Relaxed structures from a DFT study of the etch step (*Ge)(*GeH)(*Si)Si(OH) + HF(g) → (*Ge)(*Si)SiF(OH) + *GeH2 (HF breaking the Si-Ge dimer bond) on Si0.5Ge0.5(100), with OH on each dimer's Si and H on its Ge, on alternate sides of the row

They can include metastable forms, forms that only their symmetry keeps from distorting, and reference structures, such as a clean host or a free molecule. Many lattices were held, and may come from another functional. Learned potentials proposed many of the starting structures, and made any amorphous part.

A slab (1 F, 28 Ge, 25 H, 4 O and 28 Si atoms), relaxed in r2SCAN+rVV10 with the first 32 atoms held:
86
Lattice="11.0667 0 0 0 11.0667 0 0 0 25" pbc="T T F"
H 3.598 0.842 6.015
H 9.121 0.841 6.005
H 4.704 1.916 6.021
H 10.257 1.954 6.036
H 0.807 3.582 6.037
H 6.372 3.599 6.016
H 1.93 4.685 6.029
H 7.483 4.721 6.046
H 9.133 6.326 6.044
H 3.584 6.371 6
H 4.724 7.489 6.036
H 10.237 7.505 6.044
H 0.831 9.102 6.049
H 6.342 9.119 6.042
H 1.928 10.234 6.016
H 7.467 10.225 6.018
Ge 2.767 0 6.959
Ge 8.3 0 6.959
Si 0 2.767 6.959
Ge 5.533 2.767 6.959
Ge 2.767 5.533 6.959
Si 8.3 5.533 6.959
Si 0 8.3 6.959
Si 5.533 8.3 6.959
Si 1.383 1.383 8.343
Ge 6.917 1.383 8.343
Si 4.15 4.15 8.343
Ge 9.683 4.15 8.343
Si 1.383 6.917 8.343
Si 6.917 6.917 8.343
Ge 4.15 9.683 8.343
Ge 9.683 9.683 8.343
Si 2.719 2.812 9.675
Si 0.051 5.517 9.706
Ge 5.54 5.526 9.726
Ge 2.757 8.274 9.746
Si 8.256 8.301 9.69
Si 5.545 11.053 9.72
Ge 0 0.043 9.763
Ge 8.333 2.74 9.794
Ge 4.114 1.396 10.996
Ge 9.663 6.901 10.998
Si 1.365 4.133 11.135
Si 6.939 4.162 11.078
Si 1.397 9.697 11.063
Si 9.72 1.398 11.233
Ge 4.167 6.91 11.225
Ge 6.903 9.668 11.17
Ge 5.526 2.788 12.395
Si 8.277 5.544 12.38
Ge 11.053 8.327 12.382
Si 2.765 11.055 12.362
Si 0.036 2.768 12.578
Ge 2.731 5.487 12.625
Si 5.544 8.297 12.642
Ge 8.344 11.057 12.636
Si 1.449 1.29 13.817
Si 4.072 9.747 13.825
Ge 6.845 1.438 13.946
Ge 9.633 4.225 13.871
Si 6.988 6.847 13.862
Ge 1.292 6.978 13.942
Si 9.767 9.611 13.93
Ge 4.228 4.101 13.994
Si 4.991 0.432 15.072
Ge 8.803 7.778 15.142
Ge 2.247 8.891 15.132
Si 0.479 10.614 15.083
Ge 3.255 2.171 15.152
Ge 7.766 3.332 15.191
Si 6.068 5.111 15.18
Si 10.532 6.03 15.157
H 2.831 2.458 16.615
H 8.184 2.963 16.627
H 8.39 8.147 16.583
H 2.649 8.558 16.587
O 5.371 10.868 16.606
O -0.001 11.064 16.609
O 5.736 5.549 16.731
O 10.883 5.473 16.679
F 5.53 8.354 16.717
H 5.488 9.319 16.74
H 5.631 6.498 16.891
H 0.565 0.627 17.067
H 5.936 0.341 17.17
H 0.208 6.099 17.295
